Calculated properties

| Compound | Symmetry | System | Functional | Remark | Result |
|---|---|---|---|---|---|
| orthorhombic RbKAuP | #38 | S_P (6-fold site), 1/8 substitution | r2SCAN meta-GGA | - | calculated maximum gap around the Fermi energy 1.061 eV; calculated energy gap between occupied and unoccupied states 0.000 eV |
| Y6AsSe5 | C2/m | - | PET-OMAD-S (machine-learned potential) | - | lowest zone-center optical phonon frequency (negative if imaginary) 77.00 cm⁻¹ |
| monoclinic KRhSeS | #12 | - | r2SCAN meta-GGA | - | vt (polycrystal) 2.694 km s⁻¹; ΘD (elastic) 320.5 K |
| FeCoNi | - | (001) surface slab, thickness: approx. 11 Å, indexing: ordered cell, substitution: Mn for outermost Fe | r2SCAN meta-GGA | - | electronic DOS in a window of about ±0.2 eV centered on the Fermi energy 0.857 states/eV per atom; largest atomic spin magnetic moment 3.944 Bohr magnetons |
| monoclinic Ag₂Al₂SSe₃ | #5 | (100) facet, 5.4 Å thick film | TASK | - | IP 6.49 eV |
| Mo2CoNiSi2 | R3m | (11-20) surface, 5.8 Å film | HSE12s | - | work function 4.45 eV |
| GaSBr | Pmn21 | Pb substituting for Ga, 1 in 8 | r2SCAN meta-GGA | doubtful: it includes the strain energy of another functional's geometry | ΔE_sub 1.80 eV |
| rhombohedral NiGeO₃ | #148 | - | r²SCAN+rVV10 | doubtful: it includes the strain energy of another functional's geometry | heat of formation -1.63 eV per atom |
| cubic KB₆ | #221 | Se_B, 1/24 substitution | DFT (PBEsol) | - | electronic DOS in a window of about ±0.4 eV centered on the Fermi energy 0.113 states/eV per atom |
| CrPd14Ga | P4/mmm | neutral B interstitial, 32-atom cell | HSE06 hybrid DFT | - | electronic DOS in a window of about ±0.4 eV centered on the Fermi energy 0.582 states/eV per atom; spin polarization P close to the Fermi level 37.76 %; largest atomic spin magnetic moment 3.614 Bohr magnetons |
| vacancy-ordered double perovskite Rb₂HfCl₆ | #225 | Sc_Hf, 1/4 substitution | DD-PBE0 | doubtful | total spin magnetic moment of the cell 1 Bohr magnetons |
| tetragonal SnPtO₄ | #109 | (110) facet, 6.9 Å thick film | r²SCAN+rVV10 | - | IP 6.90 eV |
| V8W | I4/mmm | - | r2SCAN meta-GGA | - | volume 13.5 A^3/atom |
| tetragonal TiV₂Cr | #123 | Cr_Ti⁰, 32-atom supercell, referenced to the pure elements | DFT (PBEsol) | - | energy of formation 0.05 eV |
| La3Zn2Sn2 | Immm | neutral Sn interstitial, 35-atom cell, from the pure elements | BEEF-vdW | doubtful: it includes the strain energy of another functional's geometry | energy of formation 0.19 eV |
| YSc4 | I4/m | - | DFT-LDA | - | lowest zone-center optical phonon frequency (negative if imaginary) 115.1 cm⁻¹ |
| orthorhombic Ti₃MoAl₂ | #65 | - | optPBE-vdW | doubtful: it includes the strain energy of another functional's geometry | heat of formation -0.37 eV per atom |
| tetragonal Ti₂NbSb | #123 | - | r2SCAN meta-GGA | - | volume 18.1 A^3/atom |
| orthorhombic BaIrP | #64 | - | DFT (PBEsol) | - | lowest zone-center optical phonon frequency (negative if imaginary) 37.02 cm⁻¹ |
| monoclinic CaNi₄Al₈ | #12 | Vac_Al⁰ (10-fold site), 26-atom simulation cell | r2SCAN meta-GGA | - | mean radial displacement of the defect's first coordination shell (positive outward) -0.042 Å; max. displacement of host atoms 0.143 Å |
| trigonal HfTa₂NbN₄ | #156 | (112̄0) facet, 4.5 Å thick film | DFT (PBEsol) | - | electronic DOS in a window of about ±0.2 eV centered on the Fermi energy 0.672 states/eV per atom |
| stannite Cu2ZnSiTe4 | I-42m | Nb substituting for Zn, 1 in 4 | MS-PBEl | - | calculated energy gap between occupied and unoccupied states 0.000 eV |
| monoclinic Sr₄RhAg₂ | #12 | (110) facet, 8.8 Å thick film | HSE06 hybrid DFT | - | electronic DOS in a window of about ±0.2 eV centered on the Fermi energy 0.565 states/eV per atom |
| orthorhombic Ca₂MgCu₃Sn₄ | #21 | Li_Ca, 1/6 substitution | DFT (PBEsol) | - | electronic DOS in a window of about ±0.4 eV centered on the Fermi energy 0.378 states/eV per atom |